Fm-3m HfO2(111) on Fm-3m PbSe(100)
functional: r2SCAN+rVV10 with HSE06 band edges
valence offset (film less substrate): -2.88 eV
conduction offset (film less substrate): 2.24 eV

GeTe(11-20) (R3m)/Ba2CaWO6(001) (I4/m) stack, fit 3
functional: r2SCAN+rVV10 with HSE06 band edges
valence offset (film less substrate): 3.81 eV
conduction offset (film less substrate): 0.271 eV

TcP3(100) (Pnma)/ZnO(10-10) (P63mc) stack
functional: r2SCAN+rVV10 with HSE06 band edges
valence offset (film less substrate): 2.02 eV
conduction offset (film less substrate): 0.452 eV

I4/mmm Ca4P2O(110) on Pnma YCuS2(100)
functional: r2SCAN+rVV10 with HSE06 band edges
valence offset (film less substrate): 1.63 eV
conduction offset (film less substrate): 1.02 eV

C2/c Y2MoO6(100) on Pnma Ba3GeO(010)
functional: r2SCAN+rVV10 with HSE06 band edges
valence offset (film less substrate): -2.84 eV
conduction offset (film less substrate): -0.0940 eV

LiNbO2(0001) (P63/mmc)/LiF(100) (Fm-3m) stack
functional: r2SCAN+rVV10 with HSE06 band edges
valence offset (film less substrate): 6.70 eV
conduction offset (film less substrate): -2.79 eV

TiO2(100) (P42/mnm)/BaSb2O6(11-20) (P-31m) stack
functional: r2SCAN+rVV10 with HSE06 band edges
valence offset (film less substrate): 1.63 eV
conduction offset (film less substrate): 0.144 eV

CuAlS2(110) (I-42d)/BaF2(110) (Fm-3m) stack
functional: r2SCAN+rVV10 with HSE06 band edges
valence offset (film less substrate): 4.67 eV
conduction offset (film less substrate): -1.03 eV

CsPbCl3(100) (Pm-3m)/InP(100) (F-43m) stack, fit 2
functional: r2SCAN+rVV10 with HSE06 band edges
valence offset (film less substrate): 0.219 eV
conduction offset (film less substrate): 0.389 eV

GaGeTe(0001) (R-3m)/Mg3BN3(10-10) (P63/mmc) stack
functional: r2SCAN+rVV10 with HSE06 band edges
valence offset (film less substrate): 0.503 eV
conduction offset (film less substrate): -1.27 eV

BaTiF6(01-12) (R-3m)/HfO2(110) (Pca21) stack, fit 2
functional: r2SCAN+rVV10 with HSE06 band edges
valence offset (film less substrate): -2.33 eV
conduction offset (film less substrate): -1.73 eV

CdSe(110) (F-43m)/Ta3N5(001) (Cmcm) stack
functional: r2SCAN+rVV10 with HSE06 band edges
valence offset (film less substrate): -0.0553 eV
conduction offset (film less substrate): -0.900 eV

CaMoO4(001) (I41/a)/SnSb2Te4(0001) (R-3m) stack
functional: r2SCAN+rVV10 with HSE06 band edges
valence offset (film less substrate): -3.45 eV
conduction offset (film less substrate): 1.15 eV

SrCuAs(0001) (P63/mmc)/Mg4Nb2O9(0001) (P-3c1) stack
functional: r2SCAN+rVV10 with HSE06 band edges
valence offset (film less substrate): 5.13 eV
conduction offset (film less substrate): 0.412 eV

AgAlO2(10-10) (P63/mmc)/BeTe(110) (F-43m) stack
functional: r2SCAN+rVV10 with HSE06 band edges
valence offset (film less substrate): -2.36 eV
conduction offset (film less substrate): -1.87 eV

WSe2(0001) (P63/mmc)/BaNiO3(10-10) (P63/mmc) stack
functional: r2SCAN+rVV10 with HSE06 band edges
valence offset (film less substrate): 0.682 eV
conduction offset (film less substrate): -1.10 eV

MgO(100) (Fm-3m)/RbLuO2(0001) (R-3m) stack
functional: r2SCAN+rVV10 with HSE06 band edges
valence offset (film less substrate): -3.84 eV
conduction offset (film less substrate): -2.31 eV

GaN(100) (F-43m)/PbTe(100) (Fm-3m) stack
functional: r2SCAN+rVV10 with HSE06 band edges
valence offset (film less substrate): -1.92 eV
conduction offset (film less substrate): 0.699 eV

SnTe(100) (Fm-3m)/Ba3In2O6(001) (I4/mmm) stack
functional: r2SCAN+rVV10 with HSE06 band edges
valence offset (film less substrate): 2.64 eV
conduction offset (film less substrate): 0.777 eV

HfO2(110) (Fm-3m)/ScNiSb(110) (F-43m) stack
functional: r2SCAN+rVV10 with HSE06 band edges
valence offset (film less substrate): -3.99 eV
conduction offset (film less substrate): 1.08 eV

Al2O3(100) (C2/m)/CuScO2(11-20) (P63/mmc) stack
functional: r2SCAN+rVV10 with HSE06 band edges
valence offset (film less substrate): -2.23 eV
conduction offset (film less substrate): 0.753 eV

MgGeAs2(101) (I-42d)/Ta2O5(110) (C2/c) stack
functional: r2SCAN+rVV10 with HSE06 band edges
valence offset (film less substrate): 3.78 eV
conduction offset (film less substrate): 0.603 eV

CdSe(10-10) (P63mc)/Ba2SnO4(001) (I4/mmm) stack
functional: r2SCAN+rVV10 with HSE06 band edges
valence offset (film less substrate): 1.24 eV
conduction offset (film less substrate): -1.73 eV

K2SO4(100) (Pnma)/Sb2Te3(0001) (R-3m) stack
functional: r2SCAN+rVV10 with HSE06 band edges
valence offset (film less substrate): -1.71 eV
conduction offset (film less substrate): 5.66 eV